Calculated properties

Mg2Rh4GaSi (P4/mmm, no. 123) by DFT (r2SCAN) → permittivity at 633 nm (ε1) 0.38, permittivity at 633 nm (ε2) 18
BaAuSb (I4_1md, no. 109) by r2SCAN+rVV10 → permittivity at 633 nm (ε1) 3.3, permittivity at 633 nm (ε2) 24
YZn3Ga (I4mm, no. 107) by DFT (r2SCAN) → permittivity at 633 nm (ε1) -0.20, permittivity at 633 nm (ε2) 15
V4WFe (P4/mmm, no. 123) by DFT (r2SCAN) → permittivity at 633 nm (ε1) -0.20, permittivity at 633 nm (ε2) 28
Ba4IrAg2 (C2/m) by DFT (r2SCAN) → permittivity at 633 nm (ε1) 0.14, permittivity at 633 nm (ε2) 13
Ti2Ni2Ga (P4_2/mnm, no. 136) by DFT (r2SCAN) → permittivity at 633 nm (ε1) -3.0, permittivity at 633 nm (ε2) 32
Cu2MnCr3O8 (R-3m, no. 166) by r2SCAN+U → permittivity at 633 nm (ε1) 4.5, permittivity at 633 nm (ε2) 3.0
Ti2Zn2Al (Cmmm, no. 65) by DFT (r2SCAN) → permittivity at 633 nm (ε1) 0.11, permittivity at 633 nm (ε2) 19
Ba3Ag2Au (Cmmm, no. 65) by DFT (r2SCAN) → permittivity at 633 nm (ε1) 2.6, permittivity at 633 nm (ε2) 5.2
LaPtSi2 (Cmcm, no. 63) by DFT (r2SCAN) → permittivity at 633 nm (ε1) 2.3, permittivity at 633 nm (ε2) 16
KPb2 (P63/mmc) by DFT (r2SCAN) → permittivity at 633 nm (ε1) -11, permittivity at 633 nm (ε2) 14
Ca2Ir4Ge3Si (P-4m2, no. 115) by DFT (r2SCAN) → permittivity at 633 nm (ε1) -4.0, permittivity at 633 nm (ε2) 15
DyNi2Ge2 (I4/mmm, no. 139) by DFT (r2SCAN) → permittivity at 633 nm (ε1) -0.26, permittivity at 633 nm (ε2) 9.6
Ag2BiO3 (Pnna, no. 52) by DFT (r2SCAN) → permittivity at 633 nm (ε1) 4.5, permittivity at 633 nm (ε2) 3.5
Hf2TiInN (P4/mmm, no. 123) by DFT (r2SCAN) → permittivity at 633 nm (ε1) 7.0, permittivity at 633 nm (ε2) 17
BaYAuSi3 (Fmmm, no. 69) by DFT (r2SCAN) → permittivity at 633 nm (ε1) 9.9, permittivity at 633 nm (ε2) 20
Hf2Au3 (P4/nmm, no. 129) by DFT (r2SCAN) → permittivity at 633 nm (ε1) 8.1, permittivity at 633 nm (ε2) 17
Ti4GaAs (P4/mcc, no. 124) by DFT (r2SCAN) → permittivity at 633 nm (ε1) 0.55, permittivity at 633 nm (ε2) 23
YMgAg4Al2 (R-3m) by DFT (r2SCAN) → permittivity at 633 nm (ε1) -9.3, permittivity at 633 nm (ε2) 10
BaCa3Rh (Imm2, no. 44) by DFT (r2SCAN) → permittivity at 633 nm (ε1) -3.6, permittivity at 633 nm (ε2) 9.1
V2Mn3Ge2 (R3m, no. 160) by DFT (r2SCAN) → permittivity at 633 nm (ε1) 11, permittivity at 633 nm (ε2) 23
Sr3Au2P4 (C2/m, no. 12) by DFT (r2SCAN) → permittivity at 633 nm (ε1) 6.2, permittivity at 633 nm (ε2) 13
Fe2AlB2 (P4/mbm, no. 127) by DFT (r2SCAN) → permittivity at 633 nm (ε1) 4.4, permittivity at 633 nm (ε2) 21
delafossite palladium cobaltate (R-3m, no. 166) by r2SCAN+U → permittivity at 633 nm (ε1) 6.5, permittivity at 633 nm (ε2) 5.3